DFT results

transition-state theory on optB88-vdW//r2SCAN+rVV10 predicts that HfCl4 adsorbed on a full inhibitor layer of (dimethylamino)dimethyl(octyl)silane (bound by SiMe2(nOct)(NMe2) + H* → SiC10H23* + C2H7N; 2.8 per nm²), less one molecule per cell, on amorphous SiO₂ with 4.1×10¹⁴ OH/cm² (1.45 nm² cell, gas at 10 Pa) (remark: not checked against measurements; one patch of a glass that a learned potential made; the reference layer relaxed to a lower form; the slab has a lower form; with estimated vibrations) has a log10 of the equilibrium fractional coverage of the molecular (non-dissociated) precursor state at 250 °C, ignoring its reactions of -4.2.
HSE06-D3(BJ)//r2SCAN+rVV10 gives RuO4 adsorbed on (110) face of silicon in which every outermost atom carries one hydrogen atom (1.25 nm² cell) (remark: not checked against measurements; a lower, reacted state exists; an electron probably moves on adsorption) a molecular adsorption energy (negative if bound) of -0.36 eV.
r2SCAN+rVV10 gives the reaction O-H* + Y(MeCp)3 → O-Y(MeCp)2* + MeCpH (Y(MeCp)3 = tris(methylcyclopentadienyl)yttrium) at a full inhibitor layer of butanethiol (bound by BuSH + OH* → C4H9S* + H2O; 3.3 per nm²) on amorphous HfO₂ with 6.7×10¹⁴ OH/cm² (1.19 nm² cell) (remark: a spectator ligand has slipped on or left its metal; a surface atom is drawn up, over an unknown barrier; an unconfirmed saddle; one patch of a glass that a learned potential made) a net Bader charge of the reacting O atom at the TS of -1.25 e, a net Bader charge of the reacting H atom at the TS of 0.38 e, a net Bader charge of the reacting Y atom at the TS of 2.02 e and a net Bader charge of the reacting C atom at the TS of -0.22 e.
transition-state theory on optB88-vdW//r2SCAN+rVV10 (no better than guessing on published processes) gives the initial uptake of bis(cyclopentadienyl)ruthenium with no inhibitor on bare Ru(0001) versus dried amorphous SiO2, with strained, exposed Si and 1.4 free OH per nm² (precursor at 10 Pa) (remark: r2SCAN+rVV10 missed its lab check on sticking probabilities; first steps on ideal surfaces, not a film's selectivity; one patch of a glass that a learned potential made; the limits are for a further step that takes 1 s or no time; the slab has a lower form; this approach missed its lab check on selectivity; uptake on Ru(0001) may be too high) a lower limit of log10 of the uptake rate on Ru(0001) over that on dried SiO2 (150 °C) of 5.2, a lower limit of log10 of the uptake rate on Ru(0001) over that on dried SiO2 (250 °C) of 5.0, a lower limit of log10 of the uptake rate on Ru(0001) over that on dried SiO2 (350 °C) of 4.9, a upper limit of log10 of the uptake rate on Ru(0001) over that on dried SiO2 (150 °C) of 14.4, a upper limit of log10 of the uptake rate on Ru(0001) over that on dried SiO2 (250 °C) of 14.6 and a upper limit of log10 of the uptake rate on Ru(0001) over that on dried SiO2 (350 °C) of 12.2.
optB88-vdW//r2SCAN+rVV10 predicts that the reaction Ru(CO)3(chd·H)* + H2 → Ru(CO)2(chd·H)(H2)* + CO on amorphous TiO2 with 4.1 OH per nm², carrying the product of O-H* + Ru(chd)(CO)3 → O-Ru(CO)3(chd·H)* (1.46 nm² cell) (remark: not checked against measurements; a lower path may exist; one patch of a glass that a learned potential made; the ligand could probably leave far faster unaided) has a barrier height measured from the adsorbed state of 1.34 eV and an E_TS relative to the separated reactants of 1.21 eV.
optB88-vdW//r2SCAN+rVV10 gives H2 adsorbed on a full inhibitor layer of 3-hexyne (bound by hexyne → C6H9* + ½ H2; 3.0 per nm²) on bare Pt(111) (1.67 nm² cell) (remark: r2SCAN+rVV10 missed its lab check on layers' densities and losses) a molecular adsorption energy (negative if bound) of -0.10 eV.
r2SCAN+rVV10 predicts that the reaction Ru(tmm)(CO)3 → Ru(tmm)(CO)2* + CO (Ru(tmm)(CO)3 = tricarbonyl(trimethylenemethane)ruthenium) at a full inhibitor layer of ethanol (bound by EtOH + OH* → C2H5O* + H2O; 4.5 per nm²) on hydroxylated ZrO₂(1̄11) in the monoclinic phase, with 4.5 bridging OH/nm² (1.33 nm² cell) (remark: not checked against measurements; a higher saddle may lie on the way; from a constrained structure, not a true saddle; the constraint may raise the top) has an E_TS relative to the separated reactants of 2.67 eV, a barrier height measured from the adsorbed state of 3.22 eV and a shift of the transition-state energy by the inhibitor, inhibited less uninhibited surface, each at its best site of 1.97 eV.
transition-state theory on rev-vdW-DF2//r2SCAN+rVV10 gives tricarbonyl(trimethylenemethane)ruthenium adsorbed on a full inhibitor layer of ethanol (bound by EtOH + OH* → C2H5O* + H2O; 5.7 per nm²) on native oxide of Co metal (wurtzite CoO(0001) model, 5.7 bridging OH groups per nm²) (1.40 nm² cell, gas at 10 Pa) (remark: not checked against measurements; this method nearly closes the oxide's gap; with estimated vibrations) a log10 of the equilibrium fractional coverage of the molecular (non-dissociated) precursor state at 250 °C, ignoring its reactions of -11.5.
rev-vdW-DF2//r2SCAN+rVV10 predicts that the reaction N-H* + Hf(NMe2)4 → N-Hf(NMe2)3* + HNMe2 (Hf(NMe2)4 = tetrakis(dimethylamido)hafnium) on θ-TaN(0001), with a full layer of NH in the places of the next N (0.89 nm² cell) (remark: r2SCAN+rVV10 missed its lab check on barriers; a structure isn't fully relaxed; crowded by its periodic images; its electronic state is in doubt) has a barrier height measured from the adsorbed state of 0.96 eV.
rev-vdW-DF2//r2SCAN+rVV10 predicts that the reaction MoO2Cl2 → MoO2Cl* + Cl* on (2×1)-O/Mo(110) with 1/2 ML of O at 3-fold sites (1.12 nm² cell) (remark: not checked against measurements; other bonds change too; the path was followed in a higher electronic state) has an energy change of reaction from isolated reactants to adsorbed products of -2.14 eV.
transition-state theory on rev-vdW-DF2//r2SCAN+rVV10 gives the reaction [C6H6N]* + Hf(MeCp)2Me2 → Me* + [C6H6N]Hf(MeCp)2Me (Hf(MeCp)2Me2 = dimethylbis(methylcyclopentadienyl)hafnium) at a full inhibitor layer of aniline (bound by aniline → C6H6N* + ½ H2; 5.4 per nm²) on clean Cu(111) (1.48 nm² cell, gas at 10 Pa) (remark: not checked against measurements; a surface atom is drawn up, over an unknown barrier; an inhibitor lifts off the surface, over an unknown barrier; an unconfirmed saddle; with estimated vibrations) an Arrhenius parameter E_a for the rate constant from the adsorbed state at 250 °C of 1.58 eV, a log10 of the rate constant from the adsorbed state in s⁻¹ at 250 °C of -3.0, a log10 k_r (reverse reaction, k_r in s⁻¹) at 250 °C of 7.4 and a log10 of the reaction probability per surface collision at 250 °C of -18.1.
r2SCAN+rVV10 predicts that the reaction [C6H6N]* + HfCp2Cl2 → Cl* + [C6H6N]Hf(C5H5)2Cl* (HfCp2Cl2 = dichlorobis(cyclopentadienyl)hafnium) at a full inhibitor layer of aniline (bound by aniline → C6H6N* + ½ H2; 2.7 per nm²), less one molecule per cell, on clean W(110) (1.48 nm² cell) (remark: not checked against measurements) has an energy change of reaction from isolated reactants to adsorbed products of -1.09 eV.
transition-state theory on r2SCAN+rVV10 predicts that the reaction GaMe3 → GaMe2* + Me* (GaMe3 = trimethylgallium) at a full inhibitor layer of butanethiol (bound by BuSH → C4H9S* + ½ H2; 5.6 per nm²), less one molecule per cell, on TiN(100) (clean surface) (1.78 nm² cell, gas at 10 Pa) (remark: not checked against measurements; from a constrained structure, not a true saddle; the inhibitors move aside, over an unknown barrier; the product can fall back, so it assumes a further step that takes 1 s; the reference layer relaxed to a lower form; with estimated vibrations) has a log10 of the net rate per site in s⁻¹ at 150 °C, for this reaction in the absence of competing ones of -21.4, a log10 of the net rate per site in s⁻¹ at 250 °C, for this reaction in the absence of competing ones of -20.2 and a log10 of the net rate per site in s⁻¹ at 350 °C, for this reaction in the absence of competing ones of -19.4.
HSE06-D3(BJ)//r2SCAN+rVV10 gives the reaction O-[C5H13O2Si]* + MoCl5 → O-MoCl4* + [C5H13O2Si]Cl at a full inhibitor layer of trimethoxy(propyl)silane (bound by Si(nPr)(OMe)3 + H* → SiC5H13O2* + CH4O; 1.6 per nm²) on amorphous Ta2O5 with 4.7 OH per nm² (1.27 nm² cell) (remark: not checked against measurements; one patch of a glass that a learned potential made; the slab has a lower form) an energy change of reaction from isolated reactants to adsorbed products of -1.05 eV and a reaction energy including product desorption, relative to the separated reactants of -0.43 eV.
transition-state theory on rev-vdW-DF2//r2SCAN+rVV10 (no better than guessing on published processes) gives the initial uptake of (2,4-dimethylpentadienyl)(ethylcyclopentadienyl)ruthenium with no inhibitor on a-WO₃ (4.1 OH/nm², model of W native oxide) vs. a-SiO₂ (4.1 OH/nm²) (precursor at 10 Pa) (remark: this method missed its lab check on sticking probabilities; first steps on ideal surfaces, not a film's selectivity; one patch of a glass that a learned potential made; the limits are for a further step that takes 1 s or no time; the slab has a lower form; this approach missed its lab check on selectivity; uptake on SiO2 is rough) a lower bound on log10 of the oxidized W:SiO₂ uptake-rate ratio at 150 °C of -1.7 and an upper limit of log10 of the uptake rate on oxidized W over that on SiO₂ at 150 °C of 7.7.
optB88-vdW//r2SCAN+rVV10 gives H2 adsorbed on AlN(0001) surface (3/4 ML NH₂ + 1/4 ML NH₃ atop Al) bearing N-MoO₂Br* formed from N-H* and MoO₂Br₂ with release of HBr (1.00 nm² cell) (remark: not checked against measurements; the polar slab has an unscreened field; the precursor's own reaction is doubtful) a molecular adsorption energy (negative if bound) of -0.11 eV.